Q: What does B2GP-PLYP-D3(BJ)//ωB97X-D3(BJ) give for the gas-phase dissociation NbF4(OtBu) → NbF3(OtBu) + F (remark: not checked against measurements)?
A: The BDE(0 K) is 5.46 eV.